Calculated properties

Calculations on the (100) surface plane of CaFeNiAs2 (I-4m2) (thickness t = 7.9 Å) with HSEsol (remark: not the ground state) yield a density of states within about 0.2 eV of the Fermi level of 0.189 states/eV per atom, a spin polarisation near the Fermi level of 96.06 % and a largest spin moment on one atom of 3.108 μB.

Calculations on a (110) thin film of La4Sc (~8 Å thick ({100} of the parent cubic lattice), outermost La replaced by Y) with GGA-PBEsol yield a density of states within about 0.2 eV of the Fermi level of 2.336 states/eV per atom.

Calculations on Sr3Au2Sn (P4/mmm) with r²SCAN yield a density of states within about 0.2 eV of the Fermi level of 0.531 states/eV per atom, a shear modulus (Hill average) of 21.17 GPa, a Young's modulus (Hill average) of 54.11 GPa, an elastic constant C11 of 68.52 GPa, an elastic constant C12 of 23.56 GPa and an elastic constant C13 of 29.20 GPa.

Calculations on AuAl (I4/mcm) with PBEsol+D3(BJ) yield a density of states within about 0.2 eV of the Fermi level of 0.292 states/eV per atom.

Calculations on the (10-11) surface plane of Co2Pd3 (R-3m) (thickness t = 4.6 Å) with r²SCAN yield a density of states within about 0.2 eV of the Fermi level of 1.001 states/eV per atom, a spin polarisation near the Fermi level of -57.34 % and a largest spin moment on one atom of 2.173 μB.

Calculations on the (100) surface plane of SrPtAl2Si (I4mm) (thickness t = 12.6 Å) with r²SCAN yield a density of states within about 0.2 eV of the Fermi level of 0.350 states/eV per atom.

With GGA-PBEsol, we obtain for the (001) surface plane of AuAg (Pmma) (thickness t = 10.0 Å) a density of states within about 0.2 eV of the Fermi level of 0.278 states/eV per atom.

Calculations on the (311) surface plane of α-polonium (thickness t = 7.0 Å) with GGA-PBEsol yield a density of states within about 0.2 eV of the Fermi level of 0.681 states/eV per atom.

With r²SCAN, we obtain for the (11-20) surface plane of ZrAgAl (P63/mmc) (thickness t = 9.1 Å) a density of states within about 0.2 eV of the Fermi level of 0.967 states/eV per atom.

Calculations on the (010) surface of La3Al4Ge2 (C2/m) (6.5 Å film) with GGA-PBEsol yield a density of states within about 0.2 eV of the Fermi level of 0.730 states/eV per atom.

With WC, we obtain for the (100) surface plane of MgScHf (P4/nmm) (thickness t = 7.9 Å) a density of states within about 0.2 eV of the Fermi level of 1.314 states/eV per atom.

Calculations on the (100) surface plane of Fe3Pt4Ni2 (C2/m) (thickness t = 11.8 Å) with r²SCAN yield a density of states within about 0.2 eV of the Fermi level of 0.686 states/eV per atom and a spin polarisation near the Fermi level of -54.55 %.